At the DFT (r2SCAN) level, a (213̄1) slab of Ba₂Si₇Sr₃ in No. 189 shows a surface energy γ of 0.68 J/m2.
According to DFT (r2SCAN), a (010) slab of GaHf₃SiTa in No. 5 has a surface energy γ of 2.71 J/m2.
According to DFT (r2SCAN), a (112) slab of AlBCuN₄P in No. 82 (remark: may be polar) has a surface energy γ of 2.13 J/m2.
At the DFT (r2SCAN) level, a (110) slab of FeTiW₂ in No. 225 shows a surface energy γ of 2.61 J/m2.
According to DFT (r2SCAN), a (111) slab of Mo₁₃Ti₃ in No. 38 has a surface energy γ of 2.86 J/m2.
At the r2SCAN+rVV10 level, a (010) slab of K₅Te₁₂Ti₆ in No. 6 shows a surface energy γ of 0.39 J/m2.
At the DFT (r2SCAN) level, a (110) slab of Co₃F₄O₂ in No. 136 shows a surface energy γ of 0.76 J/m2.
At the DFT (r2SCAN) level, a (112̄0) slab of GaMn₆Nb₆Si₄Zn in No. 143 shows a surface energy γ of 2.42 J/m2.
At the DFT (r2SCAN) level, a (210) slab of GeV in No. 198 shows a surface energy γ of 1.75 J/m2.
According to DFT (r2SCAN), a (011̄5) slab of Br₃C₂I₃Rb₈ in No. 166 has a surface energy γ of 0.17 J/m2.
According to DFT (r2SCAN), a (310) slab of As₂Ba₂Zn in No. 72 has a surface energy γ of 0.50 J/m2.
According to DFT (r2SCAN), a (010) slab of hydrophilite (CaCl₂) has a surface energy γ of 0.32 J/m2.
According to r2SCAN+rVV10, a (211) slab of HgKSn in No. 12 has a surface energy γ of 0.45 J/m2.
According to DFT (r2SCAN), a (301) slab of BH₄Li in No. 84 (remark: perhaps lowered by a distortion) has a surface energy γ of 0.06 J/m2.
According to DFT (r2SCAN), a (010) slab of NiPd₂Se in No. 63 (non-spin-polarized) has a surface energy γ of 0.71 J/m2.
According to DFT (r2SCAN), the (112) surface of Mn2MoO5 in I41/amd has a surface energy γ of 0.55 J/m2.